Q: What does transition-state theory on r²SCAN+rVV10 give for the etch step (*O)SiF2(CH3) + H2O(g) → *OH + SiF2(CH3)(OH)(g) (H2O breaking the last Si-O back bond) on hydroxylated (101) face of α-cristobalite (SiO2) bearing 4.9 Q³ silanols per nm² (1.63 nm² cell) (remark: this method missed its lab check on barriers)?
A: The log10 of the forward rate per vacant site (s⁻¹) from the gas at a reactant partial pressure of 1 Torr and 250 °C is -6.6, the log10 of the forward rate per vacant site (s⁻¹) from the gas at a reactant partial pressure of 1 Torr and 600 °C is -3.3, the log10 k (k in s⁻¹, reaction from the adsorbed state, 25 °C) is -13.2, the log10 k (k in s⁻¹, reaction from the adsorbed state, 250 °C) is -2.6 and the log10 k (k in s⁻¹, reaction from the adsorbed state, 600 °C) is 3.0.